Ga replacing Al neighboring C replacing O in alpha-aluminium oxide [No. 167] (charge 0, spin 1, about C1 symmetry, nucleus: Al with 5 O at 1.82 to 2.05 Å and 1 C at 2.13 Å, 2.13 Å from the atom with the most spin) was studied in r²SCAN on HSE06 geometries, where its e²qQ/h of ²⁷Al equals 3.25 MHz and its spin-up minus spin-down electron count in the atom's Voronoi cell equals 0.062 electrons.
Within HSE06 hybrid DFT, Zn replacing Al neighboring Ga replacing Al in aluminium nitride (AlN) (charge +1, spin 1, about Cs symmetry, nucleus: Al with 4 N at 1.87 to 1.90 Å, 3.75 Å from the atom with the most spin, mean of 2 alike) is found to have an e²qQ/h of ²⁷Al of 3.86 MHz, an EFG asymmetry parameter η of 0.67, a spin-up minus spin-down electron count in the atom's Voronoi cell of -0.001 electrons, a site-projected net spin of s character (PAW sphere) of -0.003 electrons, a l = 1 component of the spin population in the atom's PAW sphere of -0.004 electrons and a d-orbital spin population in the atom's PAW sphere of 0.004 electrons.